Simulation summary

We ran r2SCAN on PaRu2Ga (Fm-3m) and found that its signed spin polarisation of the current (majority +, minority −) is 0.0 %, its min. plasma freq. over all directions is 2.03 eV, its largest plasma energy ħω_p along any direction is 2.03 eV, its ρλ product is 44.2 10⁻¹⁶ Ω m², its ρλ along the best axis is 44.2 10⁻¹⁶ Ω m² and its resistivity–mean free path product along the least favorable axis is 44.2 10⁻¹⁶ Ω m².

When BaPb3Cl8 (Pm-3m) is calculated with r2SCAN+rVV10, the maximum zone-center phonon frequency without the nonanalytic correction is 212 cm⁻¹, the position of the strongest Raman peak between 120 and 400 cm⁻¹ is 182 cm⁻¹, the scattering efficiency S of the strongest band at Raman shifts from 120 to 400 cm⁻¹ is 576.6 10⁻⁹ per cm and steradian, the total Raman scattering efficiency in the 120–400 cm⁻¹ range (excluding LO modes) is 586.7 10⁻⁹ per cm and steradian and the area of the most intense Raman band in the 120–400 cm⁻¹ range as a percentage of the full-spectrum area is 84 %.

When Ac4Sb3Br (Pm-3m) is calculated with PBEsol, the phonon contribution to the resistivity at T = 300 K along the best-conducting axis is 40.34 micro-ohm cm, the ρ$_{max}$/ρ$_{min}$ over crystal directions is 1.00, the resistivity due to phonon scattering at 77 K, calculated with Ziman's formula is 8.97 micro-ohm cm, the phonon-limited temperature coefficient of resistivity α (300 K) is 0.34 % per K, the Drude transport lifetime τ$_{tr}$ at T = 300 K is 10.2 fs and the Drude plasma frequency ω$_{p}$ from PBEsol is 3.46 eV.

We ran r2SCAN, of the electrons alone, at long wavelengths on TlAgCdSe2 (I-4m2) and found that its refractive index anisotropy (Δn) is 0.009 and its refractive index is 3.072.

When ZnMoTeO6 (P21212) is calculated with HSE06, the net spin moment is 0.00 μB per atom.

When In$_{5}$IrAc (P4/mmm, No. 123) is calculated with linear response in PBEsol, the dimensionless e-ph coupling constant is 0.30.

We ran r2SCAN on GaKGe (P4/nmm, No. 129) and found that its net spin moment is 0.00 μB per atom.

We ran HSE06 on InTaOBr4 (C2) and found that its calculated smallest direct gap is 1.90 eV.

When ScMg2Zr2 (I4/mmm) is calculated with PBEsol, the ω$_{log}$ is 14.2 meV, the defect-free London length λ$_{L}$ is 67 nm, the coherence length ξ of the defect-free superconductor is 350 nm, the spread of SC gap Δ(k) over the FS is 91 % and the electron–phonon coupling constant times mean square phonon energy is 142 meV².

We ran HSE06 on AgLiTe (Pnma, No. 62) and found that its calculated smallest direct gap is 1.34 eV.

When Bi$_{9}$In$_{14}$K$_{4}$ (R3m, No. 160) is calculated with r2SCAN+rVV10, the net spin moment is 0.00 μB per atom.

We ran r2SCAN on RbF$_{2}$ (I4/mmm, No. 139) and found that its mean atomic volume is 19.8 Å^3/atom.